DFT results

We ran HSE on double perovskite NbAlSr2O6 (+1.2% uniaxial strain along [111]) and found that its calculated E_g^dir is 4.563 eV, its E_strained − E_unstrained is 1.635 meV atom⁻¹ and its axial stress under uniaxial loading (tensile positive) is 3.704 GPa.